Simulation summary

With r2SCAN+rVV10, we obtain for a C atom (bonded to 3 H and O) of intact adsorbed MeOH on bare m-HfO2(001) surface (coverage 0.95 per nm²) (remark: the surface is metastable, as it has a lower form; at best metastable, as a reacted form is lower) a distance from C to its nearest bonded H neighbour of 1.08 Å, a longest C–H bond of 1.09 Å, a C–O bond length of 1.45 Å and a height z (z = 0 at the top heavy atom of the adsorbate-free surface) of 1.9 Å.

Calculations on a C atom (in C9H24N3Zr; bonded to 3 H and N; 3.9 Å above the adsorbate-free surface's top heavy atom; one of 2 alike) of the adsorbed product of the step O-H* + Zr(NEtMe)4 → O-Zr(NEtMe)3* + HNEtMe on α-cristobalite SiO2(101) surface with 4.9 single silanol groups per nm² (coverage 0.61 per nm²) with r2SCAN+rVV10 (remark: the product may have lower forms) yield a distance from C to its nearest bonded H neighbour of 1.09 Å, a longest C–H bond of 1.10 Å and a C–N bond length of 1.45 Å.

Calculations on a C atom (in C2H5; bonded to 3 H and C) of reacted EtI (split into C2H5 (on Ru) and I (on Ru)) on bare Ru(0001) (coverage 0.99 per nm²) with r2SCAN+rVV10 (remark: other products may be lower) yield a distance from C to its nearest bonded H neighbour of 1.09 Å, a longest C–H bond of 1.13 Å, a d_C-C of 1.52 Å and a height z (z = 0 at the top heavy atom of the adsorbate-free surface) of 2.6 Å.

With r2SCAN+rVV10, we obtain for a C atom (in C5H13O2Si; bonded to 3 H and O; one of 2 alike) of the adsorbed product of the step Si-H* + Si(nPr)(OMe)3 → Si-Si(nPr)(OMe)2* + MeOH on H-terminated Si(100)-(2×1) (one H per dimer atom) (coverage 0.85 per nm²) (remark: the product may have lower forms) a distance from C to its nearest bonded H neighbour of 1.09 Å, a longest C–H bond of 1.10 Å, a C–O bond length of 1.42 Å and a height z (z = 0 at the top heavy atom of the adsorbate-free surface) of 2.2 Å.